surface reaction Ir(CH2CHCH2)3_ads → Ir(CH2CHCH2)2_ads + CH2CHCH2_ads over Ir(111)
functional: optB88-vdW//rev-vdW-DF2
remark: this method puts whole depositions too far uphill
energy change of the surface reaction, each species adsorbed on its own: -3.04 eV

V_O + F near the interface of a-HfO2 on a-InGaZn4O7, 0.2 Å from interface 1 on the amorphous HfO2 side
functional: HISS
remark: one site in one model; the defect moves or rebonds away from this site; a lower structure may be missing; not checked against measurements
passivation energy with respect to molecular F2 for E_F at midgap of amorphous InGaZn4O7 (exothermic < 0): -1.37 eV
E_reaction (passivation by HF, −1/2 H2) at E_F = E_midgap of a-InGaZn4O7, negative for exothermic: 1.67 eV

initially clean amorphous HfO2 after adsorption of 10.0 HBr/nm², in-plane supercell area: 1.20 nm2
functional: r2SCAN+rVV10
remark: a rebuilt layer, which a real surface needn't reach; one patch of a glass that a learned potential made
energy of the highest occupied electronic state in the slab's upper half, with the vacuum level at zero: -7.33 eV
local LUMO energy in the slab's upper half (vacuum level as zero): -3.78 eV

low-cristobalite SiO2(101) with 4.9 single silanol groups per square nanometre, reaction O-ZrCl3* + NH3 → O-ZrCl2(NH2)* + HCl (co-reactant's ligand exchange; following O-H* + ZrCl4 → O-ZrCl3* + HCl; the grafted Zr is bonded to one O and one OH of the surface), 1.63 nm² simulation cell
functional: r2SCAN+rVV10
remark: not checked against measurements
E_ads before reaction (negative = bound): -1.21 eV
reaction energy ΔE, separated reactants → separated products: 0.96 eV
best-site reaction energy including product desorption, from separated reactants to separated products (best of the sites found): 0.88 eV
energy of reaction from isolated reactants to adsorbed products, before any product desorbs: 0.62 eV
desorption energy of the gas-phase product: 0.34 eV

the first intermediate in the aqueous cleavage of the Si-Ge bond of Si(GeH3)(OH)2-GeH3 (a cluster model of SiGe) by water (helped by ethylenediamine), 3 further explicit waters, etchant at 1 mol/L, associative path; at this point: adduct
functional: B3LYP-D4/C-PCM
d(Si–Ge) for the bond to the leaving group: 2.577 Å

H2O2 adsorbed on TiN(111), with a full layer of O in the places of the next N, coverage 1.08 per nm², reacted: split into 2 × OH (on Ti), 1 O-O bond opened
functional: rev-vdW-DF2
remark: not checked against measurements; an idealized termination; other products may be lower
reaction energy for chemisorption from the gas, with reaction at the surface (negative = exothermic): -4.35 eV

wurtzite AlN with Li on 16.7% of the cation sites and Ta on 16.7% of the cation sites, stress-free, one quasi-random Al32Li8Ta8N48 cell, single domain
functional: DFT (LDA)
remark: the same calculation in r2SCAN+rVV10 missed its lab check; functionals disagree widely
thin-film piezoelectric coefficient d33,f along c, substrate-clamped: 34.65 pm/V

gaseous Fe(nacnac)3, nacnac: N,N'-dimethyl-2,4-pentanediiminato
functional: r2SCAN-D4//PBE0-D3(BJ)
remark: a ground state's spin is unsure
energy of the sextet relative to the doublet: 34.7 kJ/mol
energy of the quartet relative to the doublet: 53.7 kJ/mol

W(110) with a (2×1) array of threefold-coordinated O adatoms at a coverage of 0.5 ML, reaction HfCl4 → HfCl3* + Cl*, 1.13 nm² surface unit cell, gas-phase pressure of 10 Pa
functional: transition-state theory on r2SCAN+rVV10
remark: this method missed its lab check on sticking probabilities; no saddle was found; the product can fall back, so it assumes a further step that takes 1 s
log10 of the net rate per site in s⁻¹ at 150 °C, ignoring competing reactions: 4.2
log10 of the net rate per site in s⁻¹ at 250 °C, ignoring competing reactions: 4.1
log10 of the net rate per site in s⁻¹ at 350 °C, ignoring competing reactions: 4.0
log10 of the net rate per site in s⁻¹ at 450 °C, ignoring competing reactions: 2.4

monoclinic zirconium oxide, F_{O}, charge 0, spin 1/2, on the O site with 3 Zr at a mean 2.09 Å, about C1 symmetry, nucleus: O with 4 Zr at 2.14 to 2.29 Å, 2.14 Å from the atom with the most spin
functional: hybrid DFT (HSE06)
principal component of A(¹⁷O) with the smallest absolute value: 5.82 MHz
oxygen-17 hyperfine interaction tensor eigenvalue with the middle absolute value: 7.86 MHz
¹⁷O principal hyperfine coupling constant (largest in magnitude): -12.5 MHz
core correction A_1c to the ¹⁷O Fermi-contact hyperfine coupling: 3.25 MHz

added Ta atom in a-Ru37Ta37N26, largest-void insertion with ionic relaxation, mean of the per-site values
functional: PBEsol on r2SCAN geometries
remark: not checked against measurements; a learned potential made the glass
heat of solution relative to bulk Ta: 0.08 eV

gas-phase reaction InF3(NH2Me) → InF3 + MeNH2
functional: a collision-limit estimate on CCSD(T)//PBE0-D3(BJ)
remark: not checked against measurements
upper bound on log10(k∞/s⁻¹) at 200 °C: 0.3
upper bound on log10(k∞/s⁻¹) at 300 °C: 3.3
upper bound on log10(k∞/s⁻¹) at 400 °C: 5.4

bare platinum(111), reaction Mo(NtBu)2(NMe2)2 → C12H29MoN4* + H* (by C-H scission; Mo(NtBu)2(NMe2)2 = bis(tert-butylimido)bis(dimethylamido)molybdenum), 1.07 nm² periodic slab model
functional: r2SCAN+rVV10
remark: its electronic state is in doubt
q_Bader of the reacting C atom at the transition state: 0.22 e
q_Bader of the reacting H atom at the transition state: 0.11 e

1:2:4 reaction of gaseous Ni(PF3)4, SiCl4 and H2 yielding one formula unit of solid NiSi2 plus 4 PF3(g) and 8 HCl(g)
functional: optB88-vdW//rev-vdW-DF2
remark: this method missed its lab check, putting depositions too far uphill
ΔE_rxn (electronic): 7.29 eV
Gibbs reaction energy at 200 °C, all gases at 1 bar each: 3.20 eV
Gibbs reaction energy at 300 °C, all gases at 1 bar each: 2.40 eV
Gibbs reaction energy at 400 °C, all gases at 1 bar each: 1.61 eV

amorphous InGaZnO4 cooled from the melt at 3 K/ps, O atom (neighbours Zn at 1.92 Å (which has 4 O), Zn at 1.94 Å (4 O), Zn at 2.12 Å (4 O), In at 2.12 Å (5 O)), quenched, defect-free, sample ID 4, 1 eV broadening applied, energy calibrant: measured ZnO peak
functional: LAK with a full core hole on r2SCAN geometries
remark: not checked against measurements; a learned potential made the glass
absorption cross-section at the only O K-edge peak: 1.32 Mb

gaseous Ti(NH2)2(NMe2)⁻, singlet, anion of: diamido(dimethylamido)titanium
functional: B2GP-PLYP-D3(BJ)//ωB97X-D3(BJ)
remark: a ground state's spin is unsure; the ion is at best metastable
electronic energy of the triplet state with respect to the singlet state: -0.08 eV

the gas-phase ion-pair formation e⁻ + SiMe3(NCO) → SiMe2(NCO)⁺ + CH3⁻ + e⁻
functional: B2GP-PLYP-D3(BJ)//ωB97X-D3(BJ)
remark: not checked against measurements
reaction threshold energy from thermochemistry at 0 K: 10.42 eV

RuH2(PF3)2* dissociation to RuH(PF3)2* + H* over the Ru/Si-terminated CsCl-type RuSi(110) slab
functional: RPBE//rev-vdW-DF2
E_TS − E_IS, with the adsorbed reactant as initial state: 0.36 eV

S substituting for Si at the coincidence interface of Si-terminated CoSi2(111) with two sheets of graphene, a single solute atom per 1.10 nm², 3:7 in-plane cell ratio, misoriented by 10.9°, graphene strained 0.1%/0.1%
functional: rev-vdW-DF2
remark: the same calculation in r2SCAN missed its lab check; an idealized interface, with no sites tried inside the graphene
free-surface minus interface segregation energy per solute atom (Rice-Wang, negative = embrittling), with the solute on the CoSi2 fracture surface: 0.00 eV

P on Te's site in free-standing monolayer GaTe
functional: hybrid DFT (HSE06)
remark: such sites, shapes and spins missed their lab check
spin magnetic moment per supercell, charge state -1: 0.0 μB
nearest-neighbor P–Ga distance in charge state -1: 2.36 Å
Bader partial charge on the P atom, cell charge -1: -0.84 e

4H-silicon carbide, As_{Si}-V_{C} complex, on a hexagonal Si lattice site and a quasi-cubic C lattice site, total spin moment 0 μB in the +3 charge state and 1 μB in the +2 charge state
functional: HISS
remark: the pair isn't bound at some charges
ΔQ (+3/+2): 1.89 amu^½ Å
largest atom displacement on changing charge state, +3/+2: 0.17 Å

clean NiSi(010) surface (indexed in Pnma with b as the shortest axis), Cl atom (bonded to Al, and to Ni of the surface) of intact adsorbed AlCl3, θ = 0.89 nm⁻²
functional: r2SCAN ΔSCF on r2SCAN+rVV10 geometries
remark: its lab check passed, but had no case like this; the thin slab distorts; the surface is metastable, as it has a lower form
chlorine 2p3/2 electron binding energy below the Fermi level after calibration against a single experimental peak: 198.99 eV

superlattice of alternating rutile TiO2 and GeO2 layers in the (110) orientation, 3 and 1 cation planes in turn, stress-free, space group Pmmm, the ideal rutile cell's axes a ≤ b
functional: DFT (LDA)
remark: the same calculation in r2SCAN+rVV10 missed its lab check; undoped rutile TiO2 comes out much too soft
soft TO mode frequency for E ∥ a: 176 cm-1
soft-mode frequency (E ∥ b): 176 cm-1
soft-mode frequency along the c axis: 79 cm-1
ratio of the soft-mode dielectric strength to the ionic permittivity along a: 0.29
Δε_soft/ε_ion along b: 0.29
soft-mode fraction of the ionic dielectric constant along c: 0.25

H-precovered Si(001)-(2×1), reaction site excepted, with one Sb atom in the subsurface directly under the site, reaction B2H6(g) → BH3* + BH3(g) (dissociative adsorption) at the two atoms of one dimer (bare Si and bare Si), 2.36 nm² simulation cell
functional: HSE06-D3(BJ)//r2SCAN+rVV10
remark: r2SCAN+rVV10 missed its lab check on barriers; the products lie above the transition state; the saddle covers only part of the step
ΔE‡ (from the adsorbed state): 0.92 eV
E_TS − E(separated reactants): 0.61 eV
E_a,overall incl. desorption (largest energy increase from any state to a later one): 1.36 eV